crystal	space group	system	functional	remark	result
Ca₃Al₂Si₂	Immm	r2SCAN-relaxed structure, a < b < c	LAK + Boltzmann transport with a constant relaxation time	the same calculation in r2SCAN missed its lab check on Hall coefficients for a constant mean free path; a component's sign depends on the scattering that is assumed; so anisotropic that a polycrystal's value can lie far from the mean	ordinary weak-field Hall coefficient at 295 K (negative if electron-like) (field along a) 3.84 ×10⁻¹⁰ m³/C; ordinary weak-field Hall coefficient at 295 K (negative if electron-like) (field along b) -0.329 ×10⁻¹⁰ m³/C; ordinary weak-field Hall coefficient at 295 K (negative if electron-like) (field along c) 4.49 ×10⁻¹⁰ m³/C; ordinary weak-field Hall coefficient at 295 K (negative if electron-like) (averaged over directions) 2.67 ×10⁻¹⁰ m³/C
La₃Ni₂B₂N₃	I4/mmm	relaxed using the r2SCAN functional	r2SCAN + Boltzmann transport with a constant relaxation time	this method missed its lab check on Hall coefficients for a constant mean free path; so anisotropic that a polycrystal's value can lie far from the mean	ordinary weak-field Hall coefficient at 295 K (negative if electron-like) (field along a) -5.18 ×10⁻¹⁰ m³/C; ordinary weak-field Hall coefficient at 295 K (negative if electron-like) (field along c) -1.64 ×10⁻¹⁰ m³/C; ordinary weak-field Hall coefficient at 295 K (negative if electron-like) (averaged over directions) -4.00 ×10⁻¹⁰ m³/C
LiTi₃S₆	P3̄m1	relaxed using the r2SCAN functional	r2SCAN + Boltzmann transport with a constant mean free path	this method missed its lab check; without dispersion, so weakly bound layers or chains may lie too far apart; so anisotropic that a polycrystal's value can lie far from the mean; numerically unsure, as it hardly conducts in one direction	ordinary weak-field Hall coefficient at 295 K (negative if electron-like) (field along a) -7.90 ×10⁻¹⁰ m³/C; ordinary weak-field Hall coefficient at 295 K (negative if electron-like) (field along c) -8.79 ×10⁻¹⁰ m³/C; ordinary weak-field Hall coefficient at 295 K (negative if electron-like) (averaged over directions) -8.20 ×10⁻¹⁰ m³/C
Nb₂Se	C2/m	structure optimized with r2SCAN, axes chosen so that a > c > b	r2SCAN + Boltzmann transport with a constant relaxation time	this method missed its lab check on Hall coefficients for a constant mean free path	ordinary weak-field Hall coefficient at 295 K (negative if electron-like) (averaged over directions) -6.33 ×10⁻¹⁰ m³/C
La₃Cu₄P₄O₂	I4/mmm	relaxed using the r2SCAN functional	PBEsol + Boltzmann transport with a constant relaxation time	the same calculation in r2SCAN missed its lab check on Hall coefficients for a constant mean free path; a component's sign depends on the scattering that is assumed; may not be converged; so anisotropic that a polycrystal's value can lie far from the mean	ordinary weak-field Hall coefficient at 295 K (negative if electron-like) (field along a) 5.53 ×10⁻¹⁰ m³/C; ordinary weak-field Hall coefficient at 295 K (negative if electron-like) (field along c) -1.45 ×10⁻¹⁰ m³/C; ordinary weak-field Hall coefficient at 295 K (negative if electron-like) (averaged over directions) 3.20 ×10⁻¹⁰ m³/C
Cr₅B₃	I4/mcm	relaxed using the r2SCAN functional	r2SCAN + Boltzmann transport with a constant relaxation time	this method missed its lab check on Hall coefficients for a constant mean free path	ordinary weak-field Hall coefficient at 295 K (negative if electron-like) (field along a) -1.65 ×10⁻¹⁰ m³/C; ordinary weak-field Hall coefficient at 295 K (negative if electron-like) (field along c) -3.09 ×10⁻¹⁰ m³/C; ordinary weak-field Hall coefficient at 295 K (negative if electron-like) (averaged over directions) -2.13 ×10⁻¹⁰ m³/C
palladium triphosphide (PdP₃)	Im3̄	relaxed using the r2SCAN functional	r2SCAN + Boltzmann transport with a constant relaxation time	this method missed its lab check on Hall coefficients for a constant mean free path	ordinary weak-field Hall coefficient at 295 K (negative if electron-like) 4.57 ×10⁻¹⁰ m³/C
Mo3Pd2N	P4132	r2SCAN structure	r2SCAN + spin-orbit coupling + Boltzmann transport with a constant mean free path	the same calculation in r2SCAN missed its lab check; the mean Hall coefficient's sign depends on the scattering that is assumed	ordinary weak-field Hall coefficient at 295 K (negative if electron-like) 5.23 ×10⁻¹⁰ m³/C
La₃Ni₄Si₄	Immm	r2SCAN-relaxed structure, a < b < c	r2SCAN + Boltzmann transport with a constant mean free path	this method missed its lab check; a component's sign depends on the scattering that is assumed	ordinary weak-field Hall coefficient at 295 K (negative if electron-like) (field along a) 1.16 ×10⁻¹⁰ m³/C; ordinary weak-field Hall coefficient at 295 K (negative if electron-like) (field along b) 3.19 ×10⁻¹⁰ m³/C; ordinary weak-field Hall coefficient at 295 K (negative if electron-like) (field along c) 0.179 ×10⁻¹⁰ m³/C; ordinary weak-field Hall coefficient at 295 K (negative if electron-like) (averaged over directions) 1.51 ×10⁻¹⁰ m³/C
SrPtAs	P6₃/mmc	relaxed using the r2SCAN functional	PBEsol + Boltzmann transport with a constant mean free path	the same calculation in r2SCAN missed its lab check; so anisotropic that a polycrystal's value can lie far from the mean	ordinary weak-field Hall coefficient at 295 K (negative if electron-like) (field along a) 4.69 ×10⁻¹⁰ m³/C; ordinary weak-field Hall coefficient at 295 K (negative if electron-like) (field along c) 4.86 ×10⁻¹⁰ m³/C; ordinary weak-field Hall coefficient at 295 K (negative if electron-like) (averaged over directions) 4.75 ×10⁻¹⁰ m³/C
ScRhSi	Pnma	structure optimized with r2SCAN, axes chosen so that c > a > b	r2SCAN + Boltzmann transport with a constant relaxation time	this method missed its lab check on Hall coefficients for a constant mean free path; the mean Hall coefficient's sign depends on the scattering that is assumed	ordinary weak-field Hall coefficient at 295 K (negative if electron-like) (field along a) 2.25 ×10⁻¹⁰ m³/C; ordinary weak-field Hall coefficient at 295 K (negative if electron-like) (field along b) 1.63 ×10⁻¹⁰ m³/C; ordinary weak-field Hall coefficient at 295 K (negative if electron-like) (field along c) -3.25 ×10⁻¹⁰ m³/C; ordinary weak-field Hall coefficient at 295 K (negative if electron-like) (averaged over directions) 0.213 ×10⁻¹⁰ m³/C
ZrCuGeAs	P4/nmm	relaxed using the r2SCAN functional	r2SCAN + spin-orbit coupling + Boltzmann transport with a constant mean free path	the same calculation in r2SCAN missed its lab check; a component's sign depends on the scattering that is assumed; so anisotropic that a polycrystal's value can lie far from the mean	ordinary weak-field Hall coefficient at 295 K (negative if electron-like) (field along a) -18.0 ×10⁻¹⁰ m³/C; ordinary weak-field Hall coefficient at 295 K (negative if electron-like) (field along c) -0.660 ×10⁻¹⁰ m³/C; ordinary weak-field Hall coefficient at 295 K (negative if electron-like) (averaged over directions) -12.2 ×10⁻¹⁰ m³/C
LuIrSi	Pnma	structure optimized with r2SCAN, axes chosen so that c > a > b	r2SCAN + Boltzmann transport with a constant mean free path	this method missed its lab check; the mean Hall coefficient's sign depends on the scattering that is assumed; the bands' parts of the mean Hall coefficient nearly cancel, so unequal scattering could change even its sign	ordinary weak-field Hall coefficient at 295 K (negative if electron-like) (field along a) 4.11 ×10⁻¹⁰ m³/C; ordinary weak-field Hall coefficient at 295 K (negative if electron-like) (field along b) 1.23 ×10⁻¹⁰ m³/C; ordinary weak-field Hall coefficient at 295 K (negative if electron-like) (field along c) -10.8 ×10⁻¹⁰ m³/C; ordinary weak-field Hall coefficient at 295 K (negative if electron-like) (averaged over directions) -1.81 ×10⁻¹⁰ m³/C
SrPdIn2	Cmcm	r2SCAN structure, axes a < c < b	HSE06 + Boltzmann transport with a constant relaxation time	the same calculation in r2SCAN missed its lab check on Hall coefficients for a constant mean free path	ordinary weak-field Hall coefficient at 295 K (negative if electron-like) (field along a) -0.938 ×10⁻¹⁰ m³/C; ordinary weak-field Hall coefficient at 295 K (negative if electron-like) (field along b) 6.05 ×10⁻¹⁰ m³/C; ordinary weak-field Hall coefficient at 295 K (negative if electron-like) (field along c) 2.60 ×10⁻¹⁰ m³/C; ordinary weak-field Hall coefficient at 295 K (negative if electron-like) (averaged over directions) 2.57 ×10⁻¹⁰ m³/C
theta-tantalum(III) nitride	-	relaxed using the r2SCAN functional	r2SCAN + spin-orbit coupling + Boltzmann transport with a constant mean free path	the same calculation in r2SCAN missed its lab check; its Fermi surface is small, so slight doping could change this greatly	ordinary weak-field Hall coefficient at 295 K (negative if electron-like) (field along a) 748 ×10⁻¹⁰ m³/C; ordinary weak-field Hall coefficient at 295 K (negative if electron-like) (field along c) 487 ×10⁻¹⁰ m³/C; ordinary weak-field Hall coefficient at 295 K (negative if electron-like) (averaged over directions) 661 ×10⁻¹⁰ m³/C
Nb3B4	Immm	r2SCAN structure, axes a < b < c	r2SCAN + spin-orbit coupling + Boltzmann transport with a constant relaxation time	the same calculation in r2SCAN missed its lab check on Hall coefficients for a constant mean free path	ordinary weak-field Hall coefficient at 295 K (negative if electron-like) (field along a) -3.22 ×10⁻¹⁰ m³/C; ordinary weak-field Hall coefficient at 295 K (negative if electron-like) (field along b) -0.310 ×10⁻¹⁰ m³/C; ordinary weak-field Hall coefficient at 295 K (negative if electron-like) (field along c) -1.33 ×10⁻¹⁰ m³/C; ordinary weak-field Hall coefficient at 295 K (negative if electron-like) (averaged over directions) -1.62 ×10⁻¹⁰ m³/C